Computed values

Crystal & Symmetry & Case & Method & λ & Electronic mean free path at T = 300 K [nm] \\
\hline
Zr$_3$Sn & Pmmn & - & PBEsol & 0.609 & 2.390 \\
W$_2$N & Pmmn & - & PBEsol & 0.443 & 5.795 \\
ordered Ba$_{0.5}$Sr$_{0.5}$Al$_2$ & F$\bar{4}$3m & - & PBEsol & 0.510 & 5.861 \\
Y2CoGe3 & Cm & - & r2SCAN & 0.645 & 2.541 \\
ZnLaYAl & F-43m & - & r2SCAN & 0.445 & 4.998 \\
Ti2HfSn & Cmcm & on the lattice of Ti2TaSn & PBEsol & 0.338 & 4.730 \\
Ti$_2$CGe MAX phase & - & +0.5% biaxial strain in the (10-10) plane & PBEsol & 0.313 & 8.586 \\
face-centered cubic Pd & - & - & r2SCAN & 0.383 & 7.753 \\
Y2Sc & Cmcm & - & PBEsol & 0.625 & 1.848 \\
Mg2PtAg & Fm-3m & - & r2SCAN & 0.250 & 22.33 \\
ZrNbVN$_3$ & Cm & - & r2SCAN & 0.361 & 3.748 \\
W$_2$Nb & Cmmm & - & PBEsol & 0.204 & 22.36 \\